Computed values

1. CaAgAs (#189): GGA-PBEsol formation energy from the elements -0.81 eV/atom